{"compound": "surface step Al(C2H5)2* + CuI* → Al(C2H5)2I* + Cu* on the Al/Cu-terminated (101) surface of θ-CuAl2", "method": "rev-vdW-DF2", "Cu-I distance in the transition state (breaking bond) [Å]": 4.00, "Al-I distance in the transition state (forming bond) [Å]": 3.33, "magnitude of the transition state's imaginary frequency (rigid slab) [cm-1]": 28, "net Bader charge on the adsorbate in the transition state [e]": -1.10, "zero-point correction to the forward barrier [eV]": 0.00}